DFT results

SrPbCu2P2 (P-3m1) by PBEsol => density of states N(E) averaged over approximately E_F ± 0.2 eV 0.291 states/eV per atom, G_VRH 36.78 GPa, Young's modulus (Voigt–Reuss–Hill average) 95.53 GPa, elastic constant C11 146.9 GPa, elastic constant C12 57.10 GPa, elastic constant C13 54.88 GPa
Nb5Ag (Cmmm), uniaxial [100] strain of +3%, laterally clamped by PBEsol => density of states N(E) averaged over approximately E_F ± 0.2 eV 0.968 states/eV per atom, elastic strain energy 11.39 meV per atom, σ_uniaxial (tensile > 0) 6.689 GPa
SrCaNi2Zn (Imm2), on the lattice of SrCaPd2Zn by HSE06 => density of states N(E) averaged over approximately E_F ± 0.2 eV 0.418 states/eV per atom
copper germanide (Cu3Ge) (I4/mmm) by WC => density of states N(E) averaged over approximately E_F ± 0.2 eV 0.260 states/eV per atom, average band velocity magnitude at E_F 8.559 10⁵ m/s, total energy with respect to the Pm-3m structure -0.89 meV per atom
Sc5Te (P4/mmm) by HSE06 => density of states N(E) averaged over approximately E_F ± 0.2 eV 0.842 states/eV per atom
Ag3CuAl4 (P4/mmm), lattice fixed to that of Ru3CuAl4 by HSE06 => density of states N(E) averaged over approximately E_F ± 0.2 eV 0.252 states/eV per atom
ω-niobium, +3% uniaxial strain parallel to [1-100] by PBEsol => density of states N(E) averaged over approximately E_F ± 0.2 eV 0.958 states/eV per atom, average band velocity magnitude at E_F 4.466 10⁵ m/s, elastic strain energy 7.737 meV per atom, σ_uniaxial (tensile > 0) 4.749 GPa
NiRh2 (I4/mmm), lattice fixed to that of IrRh2 by PBEsol => density of states N(E) averaged over approximately E_F ± 0.2 eV 1.883 states/eV per atom, average band velocity magnitude at E_F 2.996 10⁵ m/s, spin polarization near E_F -5.36 %, largest local magnetic moment (spin contribution) 0.541 μB, free-carrier plasma energy averaged over all directions 6.598 eV, unscreened plasma energy in the basal plane 6.716 eV